Simulation summary

Ag2SbF8 (space group C2/m) | SevenNet-l3i5 (machine-learned potential) (remark: without LO-TO splitting) | maximum zone-center phonon frequency (no LO-TO splitting) 610 cm-1